DFT results

- the reaction SiH2I2* → SiH2I* + I* on Si-terminated tetragonal WSi2(112) precovered with 5.6 I per nm², 1.24 nm² cell: harmonic transition-state theory on r2SCAN+rVV10//rev-vdW-DF2 (remark: the same calculation in rev-vdW-DF2 missed its lab check on clean surfaces' barriers; the surface itself rearranges; the layer has a lower arrangement that the search missed; the layer rearranges into a higher form than its reference, and a lower one may exist; may include a further rebuilding of the surface) log10 k_f(200 °C) in s⁻¹ -5.7, log10 k_f(300 °C) in s⁻¹ -2.6, log10 k_f(400 °C) in s⁻¹ -0.4